La2MgO4 [Cmce], (111) slab, top layer O, then O and La, from the bulk band edges / r2SCAN / E_vac − E_VBM 4.67 eV
AlMoO6Sr2 [I4/mmm], (101) slab, top layer a half-occupied layer of Al, then SrO3, from the bulk band edges / r2SCAN+U / E_vac − E_VBM 4.36 eV
AgPS [Pnma], (100) surface, ending in S over Ag, from the bulk band edges / r2SCAN / E_vac − E_VBM 4.63 eV
PtSe [P42/mmc], (100) slab, top layer a half-occupied layer of PtSe2, then Pt, from the bulk band edges / r2SCAN / E_vac − E_VBM 5.79 eV
InMg2O6Sb [R3], (11-20) slab, top layer O, then O and O, from the bulk band edges / HSE06 / E_vac − E_VBM 8.74 eV
AlCOY [P63mc], (10-10) slab, top layer a half-occupied layer of Al2O2, then YC, from the bulk band edges / HSE06 / E_vac − E_VBM 4.01 eV
Sr3IrO6 [P21/c], (10-1) surface, ending in O over O, from the bulk band edges / r2SCAN / E_vac − E_VBM 5.10 eV
MnNaO4Rb2 [P21/m], (10-1) slab, top layer Rb, then O, from the bulk band edges / r2SCAN+U / E_vac − E_VBM 3.17 eV
BeSnAsP [I212121], (010) surface, ending in As over half a plane of P and Be2Sn2, from the bulk band edges / r2SCAN / E_vac − E_VBM 5.09 eV
LiNa3O7P2 [C2221], (001) slab, top layer a half-occupied layer of Na, then O, from the bulk band edges / r2SCAN / E_vac − E_VBM 6.32 eV
Sr2MnGe2O7 [P-421m], (110) surface, ending in half a plane of Mn over 2 O, from the bulk band edges / HSE06 / E_vac − E_VBM 5.39 eV
Pr2O2Te (praseodymium oxytelluride) [I4/mmm], (001) slab, top layer a half-occupied layer of Te, then Pr, from the bulk band edges / HSE06 (remark: 4f levels left out) / E_vac − E_VBM 6.38 eV
F6GaInV [P312], (11-20) slab, top layer F, then F, F and InGaV, from the bulk band edges / r2SCAN+U / E_vac − E_VBM 4.72 eV
half-Heusler PdSbSc, (111) slab, top layer Sb, then Pd, from the bulk band edges / r2SCAN / E_vac − E_VBM 4.96 eV
hexagonal gadolinium indate, (21-30) slab, top layer a half-occupied layer of O, then 0.5 In (out of GdInO), a half-occupied layer of O, GdIn0.5O2 (out of GdInO3) and GdInO3, from the bulk band edges / HSE06 / E_vac − E_VBM 6.44 eV
Ag2SiO3 (silver metasilicate) [P212121], (011) slab, top layer Ag, then a half-occupied layer of Ag and O, from the bulk band edges / r2SCAN / E_vac − E_VBM 4.72 eV